Experiment gives Ta2O5 (phase not stated) a band gap of 4.0 eV (approximate). With DFT-HSE06, we obtain for tantalum pentoxide (Pmmm, orthorhombic) a computed band gap of 1.58 eV.